We ran DFT-PBEsol on CuAu-type NiPt and found that its mean atomic volume is 12.8 A^3/atom. We ran DFT-PBE on palladium nickel germanide (PdNiGe) [P4/nmm] and found that its mean atomic volume is 14.1 A^3/atom.